bare (0001) surface of α-Al2O3, surface Al atom (bonded to 3 O, and to Cl of the adsorbate; 0.5 Å above the adsorbate-free surface's top heavy atom) beside reacted Cl2 (split into Cl (on O) and Cl (on Al)), coverage 0.73 × 10¹⁴ cm⁻²
functional: r²SCAN ΔSCF on r²SCAN+rVV10 geometries
remark: its lab check passed, but had no case like this; its calibration, in a metal, may not carry over; other products may be lower
core-level Al 2p3/2 binding energy (from the vacuum level of the adsorbate-free surface, calibrated to one measured line): 77.77 eV

bare RuAl(110), surface Al atom (bonded to 6 Ru and Al, and to F of the adsorbate; 0.1 Å above the adsorbate-free surface's top heavy atom) beside reacted WF6 (split into F4W (on Al and Ru) and 2 × F (on Al and Ru)), coverage 1.00 per nm²
functional: PBEsol ΔSCF on r²SCAN+rVV10 geometries
remark: its lab check passed, but had no case like this; its calibration, in a metal, may not carry over; other products may be lower
core-level Al 2p3/2 binding energy (from the Fermi level, calibrated to one measured line): 72.46 eV

bare NiAl(110), surface Al atom (bonded to 6 Ni and 2 Al, and to F and C of the adsorbate; 0.5 Å above the adsorbate-free surface's top heavy atom) beside reacted CF (split into C (on Al and Ni) and F (on Al)), coverage 1.08 per nm²
functional: PBEsol ΔSCF on r²SCAN+rVV10 geometries
remark: its lab check passed, but had no case like this; its calibration, in a metal, may not carry over; other products may be lower
core-level Al 2p3/2 binding energy (from the Fermi level, calibrated to one measured line): 72.82 eV